Computed values

| crystal | case | method | remark | ¹⁷O quadrupolar coupling constant C_Q [MHz] |
|---|---|---|---|---|
| amorphous InGaZnO4 (cooled at 3 K/ps) | O atom (bonded to 3 Ga; 2.87 Å from the defect) at an O vacancy holding one H (charge -1; as H on metal; the missing O was bonded to 1 In and 2 Ga; nearest metals Ga at 1.6 Å, In at 1.6 Å, Ga at 2.2 Å, In at 3.1 Å and Ga at 3.6 Å) | LAK on r2SCAN geometries | such values missed their lab check; a learned potential made the glass; metals trap two of the electrons, and in HSE06 such forms are almost never as stable as charge +1 | 5.46 |